DFT results

We ran rev-vdW-DF2 on solid Mg(C7H17N)(C5H5)2 (C7H17N has SMILES CC(C)C(N)C(C)C) (molecular crystal, space group C2/c, 4 formula units per primitive cell) (remark: this method missed its lab check on differences between like compounds; this functional's sublimation energies depend on the pseudopotentials) and found that its static sublimation energy (no vibrations) is 133.0 kJ/mol, its sublimation enthalpy at 298 K (estimated as the static energy minus 2RT) is 128.0 kJ/mol, its energy to separate the crystal into unrelaxed molecules is 141.6 kJ/mol and its energy change of a free molecule on relaxing from its shape in the crystal is -8.6 kJ/mol.

When the band of the Ge-H stretch of GeH bonded to three Ge (4 modes per cell) at the reacting site before the step Ge-H* + Hf(NMe2)4 → Ge-Hf(NMe2)3* + HNMe2 on H-passivated Ge(100)-2×1 surface made up of H–Ge–Ge–H dimers (1.3 nm² cell) is calculated with rev-vdW-DF2, the mean length of the stretching bonds is 1.557 Å.

When a germanium-vacancy complex (GeSi–VSi) in elemental silicon (charge 0) is calculated with r²SCAN (remark: such values missed their lab check; the ground state's spin is unsure; one k-point can split like atoms by about 0.3 eV; the frozen core may make Si's shifts 10 to 20% too large), the initial-state Si 2p binding-energy shift from the perfect crystal (one atom 5.0 Å from the defect's centre) is -0.14 eV.

When the ligand transfer F* + SiHCl(CH3)2 → Cl* + SiHF(CH3)2, which hands Cl to a top Ga atom (originally bonded to 5 F) on GaF3(01-12) at its fivefold site (2.01 nm² cell) is calculated with r2SCAN+rVV10 (remark: this method missed its lab check on barriers), the activation barrier (from the adsorbed state) is 0.49 eV, the transition-state energy (relative to the separated reactants) is -0.68 eV and the reverse barrier (from the adsorbed products) is 0.72 eV.

When Sb-doped ZnO (P63mc, 2.08% of Zn sites substituted, 8.8×10²⁰ cm⁻³) (periodic array of neutral dopants, at the undoped r2SCAN lattice, site symmetry 3m, no spin-orbit coupling) is calculated with TASK on r2SCAN geometries (remark: the same calculation in HSE06 missed its lab check; another form is close in energy, and other methods may prefer it), the Fermi level above the valence band edge is 3.029 eV, the rise of the absorption edge is 1.081 eV, the optical effective mass of the electrons is 0.485 m_e and the unscreened plasma energy is 1.58 eV.

When the reaction Ga (adatom) + Al (top layer) → Ga (top layer) + Al (adatom) (an adatom's exchange into the top layer) on clean AlN (10-10) (1.23 nm² cell) is calculated with HSE06-D3(BJ)//r2SCAN+rVV10 (remark: not checked against measurements), the activation barrier is 2.52 eV and the reverse barrier is 0.74 eV.

We ran a collision-limit estimate on CCSD(T)//PBE0-D3(BJ) on the gas-phase reaction TiBr3 → TiBr2 + Br (remark: not checked against measurements) and found that its log10 of an upper bound on the high-pressure rate constant in s⁻¹ (200 °C) is -24.3, its log10 of an upper bound on the high-pressure rate constant in s⁻¹ (300 °C) is -17.1 and its log10 of an upper bound on the high-pressure rate constant in s⁻¹ (400 °C) is -12.1.

We ran ωB97X-D3(BJ) on the gas-phase reaction Si(OCH3)3(CH2CH2CH3) + Si(NH2)4 → Si(NH2)(OCH3)2(CH2CH2CH3) + Si(NH2)3(OCH3) (second reactant: a molecular model of an amino group; surface modeled: silicon nitride) and found that its transition-state entropy at 298 K and 1 bar (relative to the separated reactants, singlet path, step 1 of 2) is -235.3 J/(mol K) and its zero-point contribution to the transition-state enthalpy (relative to the separated reactants, singlet path, step 1 of 2) is 14.8 kJ/mol.

When the (11-24) twin boundary in WC-type MoP is calculated with RPBE (remark: not checked against measurements), the work of separation is 2.59 J/m².

When a Zn atom (bonded to 4 O; 3.52 Å from the defect) at an O vacancy (charge +2; the missing O was bonded to 1 In, 1 Ga and 2 Zn; nearest metals Zn at 2.1 Å, In at 2.5 Å, Ga at 2.6 Å, Zn at 2.7 Å and Zn at 3.5 Å) in amorphous 4:2:3 indium-gallium-zinc oxide is calculated with HSE06 on r2SCAN geometries (remark: such values missed their lab check; a learned potential made the glass; includes a lasting rearrangement of the glass), the quadrupole coupling C_Q of ⁶⁷Zn is 14.2 MHz.

When the Σ3 (112)[1-10] symmetric tilt CSL boundary in CsCl-type IrAl with Al substituted by Si (one solute atom per 0.88 nm²) is calculated with GGA-PBEsol (remark: not checked against measurements), the Rice-Wang change in the work of separation per solute atom (negative if embrittling) (solute at its most stable site on either fracture surface) is -0.83 eV.

When an Co adatom on free-standing bicrystalline graphene with a pentagon-heptagon tilt boundary, θ = 21.8° (where it lands) is calculated with r2SCAN+rVV10 (remark: this method missed its lab check), the distance from the sheet's mid-plane is 1.71 Å.